Simulation summary

According to r2SCAN+SOC, Cd3Te2S (space group P3m1) has a valence spin splitting of 0.00 meV, a conduction spin splitting of 0.00 meV and a conduction spin splitting coefficient α of 0.34 eV Å.
At the r2SCAN+SOC level, La2YNpO8 (space group P2/m) shows a valence spin splitting of 0.00 meV, a valence spin splitting coefficient α of 0.00 eV Å, a conduction spin splitting of 0.00 meV and a conduction spin splitting coefficient α of 0.00 eV Å.
According to r2SCAN+SOC, Ca8PtN4 (space group F-43m) has a valence spin splitting of 0.00 meV and a conduction spin splitting of 0.00 meV.
According to r2SCAN+SOC, ZrSn2F8 (space group C2/m) has a valence spin splitting of 0.00 meV, a valence spin splitting coefficient α of 0.00 eV Å, a conduction spin splitting of 0.00 meV and a conduction spin splitting coefficient α of 0.00 eV Å.
At the r2SCAN+SOC level, La2Pt2O7 (space group Fd-3m) shows a valence spin splitting of 0.00 meV, a valence spin splitting coefficient α of 0.00 eV Å, a conduction spin splitting of 0.00 meV and a conduction spin splitting coefficient α of 0.00 eV Å.
According to r2SCAN+SOC, C26H28N4O10 (space group P-1) has a valence spin splitting of 0.00 meV, a valence spin splitting coefficient α of 0.00 eV Å, a conduction spin splitting of 0.00 meV and a conduction spin splitting coefficient α of 0.00 eV Å.
At the r2SCAN+SOC level, Ba2NbWN5 (space group Cmc21) shows a valence spin splitting of 41 meV, a conduction spin splitting of 91 meV and a conduction spin splitting coefficient α of 0.80 eV Å.
At the r2SCAN+SOC level, Cu3NbTe3S (space group R3m) shows a valence spin splitting of 11 meV, a valence spin splitting coefficient α of 0.33 eV Å, a conduction spin splitting of 0.00 meV and a conduction spin splitting coefficient α of 0.10 eV Å.